DFT results

r2SCAN+rVV10 run on ordered Ba0.5Sr0.5As (P-62m) finished: crystal density = 4.69 g/cm^3, decomposition energy ΔEd (compound minus competing phases) = 3 meV per atom, E_coh = 3.87 eV atom⁻¹
the Bethe-Salpeter equation (on r2SCAN's bands) run on trirutile WNbLiO6 finished: BSE binding energy of the lowest singlet exciton = 0.516 eV, splitting between the lowest singlet and the lowest bright exciton = 162 meV, energy spacing from the lowest singlet exciton (S1) to the first nondark one = 162 meV, total oscillator strength f_tot of the first bright exciton = 0.11 per nm³, oscillator strength of the first bright exciton along its strongest polarization direction = 0.3 per nm³, singlet–triplet exchange splitting of the lowest exciton = 94.8 meV
r2SCAN meta-GGA run on Al3Au2CuHf3 (P-62m) finished: crystal density = 11.36 g/cm^3, decomposition energy ΔEd (compound minus competing phases) = 10 meV per atom, E_coh = 5.09 eV atom⁻¹, density of states at the Fermi energy = 0.33 per eV per atom
phonons alone in PBEsol, with the spins held in order, at 300 K run on Heusler InFeCo2 finished: phonon-limited electrical resistivity at room temperature = 5.53 μΩ cm, phonon-limited electron MFP at room temperature = 24.1 nm
r2SCAN+rVV10 run on Tl3Ba (P6_3/mmc) finished: crystal density = 9.63 g/cm^3, decomposition energy ΔEd (compound minus competing phases) = 5 meV per atom, E_coh = 2.72 eV atom⁻¹, density of states at the Fermi energy = 0.48 per eV per atom
r2SCAN+rVV10 run on CsSiBr3 (P2_1/m) finished: magnetization M = 0.00 μB per atom
r2SCAN+rVV10 run on TeSe2 (P-3m1) finished: mean atomic volume = 27.4 Å³ per atom
r2SCAN+rVV10 run on TiK2OF4 (P4mm) finished: magnetization M = 0.00 μB per atom
HSE06 hybrid DFT run on ZnKP (P6_3/mmc) finished: calculated energy band gap = 1.76 eV
r2SCAN meta-GGA run on BaSrNH (P3m1) finished: r2SCAN high-frequency relative permittivity = 5.73
r2SCAN meta-GGA run on o-P2O5 (remark: without LO-TO splitting) finished: highest-frequency Γ mode without LO–TO splitting = 1362 cm-1
HSE06 hybrid DFT run on ilmenite NaSbO3 finished: magnetization M = 0.00 μB per atom